Calculated properties

At the MACE-MPA-0 (machine-learned potential) level, a Pd_Co center in orthorhombic PuCo2Si2 (Fmmm) (1 of 12 replaced) shows a ΔE_sub of -0.17 eV. According to PET-OMAD-S (machine-learned potential), a B_Al center in chalcopyrite CuAlSe2 (1 of 8 replaced) has a ΔE_sub of 2.14 eV.